## Tl2AgIrCl6 (P-3m1)
HSE06 results
formation energy: -0.9 eV per atom

## WRhCu2 (P4/mmm)
PBEsol results
formation energy: 0.3 eV per atom

## MnNi3S4 (P-43m)
HSE06 results
formation energy: -0.3 eV per atom

## Cd5Hg3S8 (P3m1)
LDA results
remark: doubtful: it includes the strain energy of another functional's geometry
formation energy: -0.5 eV per atom